Simulation summary

amorphous SiO2 with 4.1 OH per nm², band of the rock of CH3 bonded to Si (mixed with the motion of the slab's own bonds; the 2nd highest in wavenumber of 3 such; 3 modes per cell) at the reacting site after the step O-H* + SiMe3(NC4H8) → O-SiMe2(NC4H8)* + CH4, 1.5 nm² cell
functional: r²SCAN+rVV10
remark: not checked against measurements; one small patch, and a learned potential made the glass; the product may have lower forms
IR intensity per cell from the dynamic dipole normal to the surface: 7.2 km/mol

MoP (molybdenum phosphide) (space group P$\bar{6}$m2), interstitial Ta diffusion
functional: PBEsol on r²SCAN geometries
remark: not checked against measurements
barrier to migration parallel to the (001) plane: 1.30 eV
E$_m$ (3D), upper bound: 1.75 eV
highest saddle-point energy along the Ta diffusion path relative to bulk Ta: 8.37 eV
true interstitial energy above the ground-state configuration on a host lattice site: 0.34 eV
interstitial migration energy E$_m$ along a path that never takes a substitutional site: 0.96 eV

cubic yttria, Zn-on-Y substitution (ZnY), charge -2, spin 1/2, on the Y site with 6 O at a mean 2.28 Å, about C1 symmetry, nucleus: Y with 6 O at 2.29 to 2.32 Å, 3.12 Å from the atom with the most spin
functional: HSE06
remark: this charge is never the stable one; the isotropic part lacks core polarization
isotropic hyperfine constant a of yttrium-89: -26.3 MHz
anisotropic ⁸⁹Y hyperfine parameter b (A∥ = a + 2b): -1.55 MHz

equilibrium [Pd(H$_2$O)$_4$]²⁺ + C$_{10}$H$_{12}$N$_2$O$_8$⁴⁻ ⇌ [Pd(C$_{10}$H$_{12}$N$_2$O$_8$)]²⁻ + 4 H$_2$O in aqueous solution, ligand, in any protonation state: ethylenediaminetetraacetate
functional: r²SCAN-D4/SMD//B3LYP-D4 with no outer waters
remark: the same calculation in ωB97M-V/SMD missed its lab check; the method's mean absolute error on like measurements is 10.1 log units
log₁₀ K$_{bind}$ (25 °C): 59.0

rutile titania (space group P4$_2$/mnm), O vacancy defect neighboring H in an interstitial position (Vac$_{\mathrm{O}}$–H$_{\mathrm{i}}$), charge +1, atom: Ti with 5 O at 1.87 to 1.94 Å and 1 H at 2.11 Å, 2.1 Å from the defect
functional: r2SCAN
remark: the H fills the vacancy
ground-state q$_{Bader}$(Ti): 2.28 e
defect-induced change in the Bader charge on titanium: -0.06 e

ReF$_6$ + AlI$_3$ → ReF$_5$I + AlFI$_2$ (gas-phase ligand exchange)
functional: transition-state theory with Eckart tunneling on PBE0-D3(BJ)//ωB97X-D3(BJ)
remark: not checked against measurements; overstated, as the saddle lies below the reactants; strong spin-orbit coupling is left out
log10 rate constant (cm3 molecule-1 s-1, 100 °C, high-P limit): -16.6
log10 rate constant (cm3 molecule-1 s-1, 200 °C, high-P limit): -16.4
log10 rate constant (cm3 molecule-1 s-1, 300 °C, high-P limit): -16.2
log10 rate constant (cm3 molecule-1 s-1, 400 °C, high-P limit): -16.1

diamond-cubic germanium, vanadium in an interstitial position, at the measured lattice, charge +1, spin 2, about Td symmetry, nucleus: V with 10 Ge at 2.57 to 2.87 Å, part of the defect and with the most spin
functional: DD-PBE0 on HSE06 geometries
remark: not checked against measurements; a mean over unlike nuclei or directions
C$_Q$(⁵¹V): 0.00 MHz

silicon vacancy (V_Si) in the vicinity of the Si(001)-Al$_2$O$_3$ interface, 4.6 Å into the Si from interface 1, the upper (001) face of Si against Al2O3, at a site bonded to 4 Si, Fermi level at the VBM of Si, against Si
functional: HSE06
remark: one site in one model; a nearby site is lower; a lower state of another sort isn't counted; includes a wider rearrangement of the stack; not converged with the cell's size; not checked against measurements
ΔE$_f$, charge state 0: 3.24 eV
ΔE$_f$, charge state -1: 4.31 eV

Ru (ruthenium metal) (space group P6$_3$/mmc), Ga randomly substituted for Ru, 3.1 per 100 lattice sites
functional: r²SCAN on PBEsol geometries
DOS at E$_F$: 0.78 states/(eV atom)

hydroxylated m-HfO$_2$($\bar{1}$11) surface (OH coverage: 2.3 nm⁻² terminal, 2.3 nm⁻² bridging), band of the Mo-O stretch of O bonded to Hf and Mo (one mode per cell) at the reacting site after the step O-MoO2Cl* + H2O → O-MoO2(OH)* + HCl (earlier: MoO2Cl2 binds at O-H and loses Cl as HCl), 1.3 nm² cell
functional: r²SCAN+rVV10
remark: the product may have lower forms
average interatomic distance in the bonds that stretch: 1.782 Å
bond-parallel Cartesian force constant k$_∥$ between the two bonded atoms: 30.4 eV/Å²

CH$_3$CHI on ethylbenzene-modified Mo(110) (1.7 ethylbenzene molecules nm⁻²), 1.75 nm² cell, PhEt: ethylbenzene
functional: rev-vdW-DF2
remark: this method missed its lab check on clean surfaces; an adsorbed state may be short-lived; the search may have missed a lower arrangement of the layer
formation energy (gas-phase references: CH$_4$, HI, H$_2$): 2.44 eV

volume diffusion of chlorine in rhodium
functional: r2SCAN
remark: this method missed its lab check
E$_a$ (diffusion, incl. any defect formation): 2.73 eV

alpha-aluminum oxide, Ga-on-Al substitution neighboring H in an interstitial position (Ga$_{\mathrm{Al}}$–H$_{\mathrm{i}}$), net spin 0 μB at charge +1 and 1 μB at charge 0, in a metastable form at charge +1
functional: HSE06
remark: one charge is never the lowest (negative U); one vibration describes it poorly; such values missed their lab check
Huang–Rhys factor for lattice relaxation after the charge-state change 0 → +1, evaluated in charge state +1: 28
effective mode energy in charge state +1, one-dimensional +1/0 configuration coordinate: 161 meV
effective mode energy in charge state 0, one-dimensional +1/0 configuration coordinate: 70 meV

ordered Mg$_{0.5}$Zn$_{0.5}$O (space group Pmc2$_1$), Ta-on-Mg substitution (TaMg), an ordered alloy
functional: r2SCAN
nearest-neighbour Ta–O distance, charge state +3: 1.88 Å
displacement of Ta from the lattice site in charge state +3: 0.07 Å

unmodified palladium (111), ordered monolayer of the amine C4H11N (R-NH2 → RNH2*, R = butyl), 4.36 molecules per nm², 2 per cell
functional: rev-vdW-DF2
remark: not checked against measurements; r2SCAN+rVV10's magnetism here may be an artefact
ΔE$_{rxn}$ per molecule (vs uncoated surface + gas, negative if favourable): -1.16 eV
area-normalized reaction energy with respect to the uncoated substrate and the vapor (negative values favorable): -5.0 eV/nm²
work function of the surface without the monolayer: 5.56 eV

β-ZrF$_4$(100) with one ZrF$_4$ adunit, ligand transfer F* + SOCl2 → Cl* + SOFCl, which hands Cl to the added Zr atom (originally bonded to 6 F), 1.54 nm² cell
functional: transition-state theory on rev-vdW-DF2//r²SCAN+rVV10
remark: r2SCAN+rVV10 missed its lab check on barriers; a higher saddle may lie on the way; the barrier may be largely the molecule's release from another site
log10 of the rate per empty site in s⁻¹ for gas-phase reactant at 1 Torr crossing the barrier at 150 °C: -4.7
log10 of the rate per empty site in s⁻¹ for gas-phase reactant at 1 Torr crossing the barrier at 250 °C: -3.7
log10 of the rate per empty site in s⁻¹ for gas-phase reactant at 1 Torr crossing the barrier at 350 °C: -3.0
base-10 logarithm of the forward rate constant in s⁻¹ at 150 °C, with the adsorbed state as the initial state: 0.7
base-10 logarithm of the forward rate constant in s⁻¹ at 250 °C, with the adsorbed state as the initial state: 3.1
base-10 logarithm of the forward rate constant in s⁻¹ at 350 °C, with the adsorbed state as the initial state: 4.7

a-InGaZnO (In:Ga:Zn = 2:1:1), O vacancy holding one H (charge 0; as H on metal; the missing O was bonded to 1 In, 1 Ga and 1 Zn; nearest metals Ga at 1.7 Å, Zn at 1.9 Å, In at 2.5 Å, In at 3.7 Å and In at 3.9 Å)
functional: LAK on r²SCAN geometries
remark: not checked against measurements; a learned potential made the glass; it may ionize in a larger cell; this form is never the stable one in HSE06
overall ESR hyperfine broadening from In, Ga and H nuclei (standard deviation σ): 787.5 mT
standard deviation of the complete electron paramagnetic resonance line shape from hyperfine coupling to all indium, gallium and hydrogen nuclei but the single largest contributor: 20.7 mT
spin-density participation ratio normalised to a cell of about 170 atoms: 0.024

a parallel bilayer of GaSe in AbbA BccB stacking, at -2% biaxial strain, sites lettered from the bottom, anions in capitals
functional: HSE06 on r²SCAN+rVV10 geometries
remark: not checked against measurements
computed band gap: 2.73 eV

a-InGaZnO (In:Ga:Zn = 4:1:1), O atom (neighbours Zn at 1.91 Å (which has 4 O), In at 2.06 Å (5 O), In at 2.19 Å (4 O); 3.68 Å from the defect) at an O vacancy holding one H (charge -1; as H on metal; the missing O was bonded to 3 In and 1 Zn; nearest metals In at 1.9 Å, Zn at 2.2 Å, In at 2.3 Å, In at 2.5 Å and Ga at 3.2 Å)
functional: HSE06 ΔSCF on r²SCAN geometries
remark: not checked against measurements; a learned potential made the glass; it may ionize in a larger cell; metals trap two of the electrons, and in HSE06 such forms are almost never as stable as charge +1; without the cell's charged background, about 0.2 eV higher per unit of positive charge
O 1s binding energy relative to the average for oxygen in the defect-free film: -1.01 eV

dissociation of adsorbed SiH$_3$Cl into adsorbed SiH$_3$ and Cl on W-covered, Si-terminated tetragonal WSi$_2$(112) (18.5 W nm⁻²), 1.24 nm² cell
functional: rev-vdW-DF2
remark: this method missed its lab check on clean surfaces' barriers; an adsorbed state may be short-lived; the layer is metastable; no saddle, as the path falls straight to the products; a reactant or product has no intact minimum
maximum energy along the proposed path relative to the separately adsorbed products: 1.60 eV

amorphous Ni$_{60}$Nb$_{40}$ with one Nb atom replaced by Li, mean over sites
functional: PBEsol on r²SCAN geometries
remark: not checked against measurements; a learned potential made the glass; only 2 sites gave a value
substitution energy relative to bulk Li and bulk Nb: 0.89 eV

P21/c HfO$_2$ with La on 12.5% of the cation sublattice and compensating vacancies on 3.12% of the O sublattice, the dopants filling neighbouring cation planes in sequence, perpendicular to the a axis of the polar phase, stress-free, Hf28La4O62 cell
functional: HSE06 on r²SCAN+rVV10 geometries
remark: not checked against measurements
computed band gap (counting any defect levels): 5.04 eV

TiSi$_2$(131) (C54 structure) with mixed Si/Ti termination and subsurface interstitial O, axes a < b < c, the most weakly bound atom of an adsorbed layer of 5.4 O atoms/nm² (4 per cell), with the others left on the surface, most stable site 2.15 to 4.3 Å deep
functional: r²SCAN+rVV10 on rescaled rev-vdW-DF2 geometries
remark: the same calculation in rev-vdW-DF2 missed its lab check on pure metals
energy relative to the adsorbed state O*: 2.71 eV

bare NiSi(010), in the setting Pnma, whose b is the shortest axis, surface Si atom (bonded to 4 Ni and Si, and to O of the adsorbate; 0.1 Å above the adsorbate-free surface's top heavy atom; one of 2 alike) beside intact adsorbed SO2, coverage 0.89 per nm²
functional: RPBE ΔSCF on r²SCAN+rVV10 geometries
remark: its lab check passed, but had no case like this; the thin slab distorts; the surface is metastable, as it has a lower form
Si 2p3/2 core-level binding energy (CLBE, Fermi-level reference, aligned to one measured peak): 99.91 eV
Si 2p3/2 BE shift from the substrate signal: 0.23 eV

fluorinated wurtzite ZnO(0001), with 5.6 bridging F per nm², recoil ejection of F from the surface, kick along the outward normal to the F atom, which has 3 F-Zn bonds to the surface and lies 0.01 Å below the highest atom, 1.08 nm² cell at 0 K
functional: r²SCAN+rVV10 on r²SCAN geometries
remark: not checked against measurements; not converged with the k-mesh
energy cost of removing a neutral fluorine atom with all atomic positions fixed: 5.47 eV

Al(N(CH3)2)2(dmap) adsorbed on Al-terminated Ni2Al3(10-11), dmap: 1-dimethylamino-2-propoxide
functional: rev-vdW-DF2
d$_{max}$(C-N) within the adsorbate: 1.50 Å
d$_{max}$(Al-N) within the adsorbate: 2.00 Å

H interstitial in an Ru(0001)-electroded amorphous HfO$_2$ stack, 4.2 Å from the electrode's outer plane at interface 1, in the amorphous HfO2, 10.5×10¹³ per cm²
functional: HSE06
remark: one site in one model; another charge is nearly as low; run without spin
Bader electrons gained by the electrode from the defect: 0.39
d(H–O), shortest bond of the H atom: 0.970 Å
net atomic charge of H from Bader analysis: 0.60 e

gas-phase ion-pair formation e⁻ + InBr3(NCMe) → InBr2(NCMe)⁺ + Br⁻ + e⁻, NCMe: acetonitrile
functional: CCSD(T)//ωB97X-D3(BJ)
remark: not checked against measurements
minimum energy thermochemically required for the reaction at 0 K: 6.70 eV

gaseous SbMe2(NHtBu), name: (tert-butylamido)dimethylantimony
functional: r²SCAN-D4//ωB97X-D3(BJ)
remark: not checked against measurements; the ion is at best metastable
EA_ad: -0.49 eV
vertical detachment energy of the anion: 0.84 eV

Si$_3$Ge (space group P-4m2) with substitutional P occupying 0.521% of the Si sublattice (1.9×10²⁰ atoms/cm³), ordered alloy, periodic array of neutral dopants, site beside 4 Si, at the undoped r2SCAN lattice, site symmetry -42m, no spin-orbit coupling
functional: TASK on r²SCAN geometries
remark: not checked against measurements; another form is close in energy, and other methods may prefer it
dopant scattering strength for electrons 0.20 eV from the band edge at scattering vector 0.40 Å⁻¹, as rms matrix element times cell volume: 25 eV Å³

amorphous ternary oxide containing indium and zinc in a mole ratio of 1 to 1, O atom (bonded to 3 In and 1 Zn; 3.01 Å from the defect) at an O vacancy holding two H (charge +2; as one H on metal and a hydroxyl; the missing O was bonded to 3 In; nearest metals In at 1.9 Å, In at 2.3 Å, In at 2.7 Å, Zn at 3.3 Å and Zn at 3.4 Å)
functional: LAK on r²SCAN geometries
remark: such values missed their lab check; a learned potential made the glass; includes a lasting rearrangement of the glass
¹⁷O quadrupolar coupling constant C_Q: -2.73 MHz

4H-silicon carbide (space group P6$_3$mc), Al-on-Si substitution neighboring an Al-on-Si substitution (AlSi–AlSi), in its lowest form at each charge
functional: HSE06
remark: the spin is unsure; not checked against measurements
V$_{rel}$ (q = 0): 7.2 Å³
biaxial strain coefficient of the formation energy, (001) plane, tensile strain positive, charge state q = 0: -114 meV/%
strain derivative of the defect formation energy for uniaxial stress along [100] (tensile strain positive), charge state 0, minimum over defect orientations: -54 meV/%
rate of change of the formation energy with uniaxial-stress tensile strain along [100], q = 0, highest value over orientations: -28 meV/%